ferroelectric orthorhombic HfO₂, Hᵢ defect, net spin moment: 1 μB for charge 0, 0 μB for charge -1, metastable defect configuration for charge 0 by DD-r2SCAN (remark: one charge is never the lowest (negative U); such values missed their lab check) → luminescence band width at 0 K for capture of an electron by the defect with charge 0 0.68 eV, emission FWHM at 0 K for hole capture in charge state -1 0.55 eV